Crystal; System; Theory; Remark; ¹⁷⁷Hf Fermi contact hyperfine interaction [MHz]; ¹⁷⁷Hf dipolar HFC A_dip (A∥ = A_iso + 2A_dip) [MHz]
monoclinic hafnium oxide; interstitial Ti, charge -1, spin 1/2, about C1 symmetry, nucleus: Hf with 7 O at 2.03 to 2.27 Å, 5.09 Å from the atom with the most spin; HSE06; "hardly checked against measurements for such a metal; the orbital term is left out, and may be large; the isotropic part lacks core polarization"; 8.45; -0.23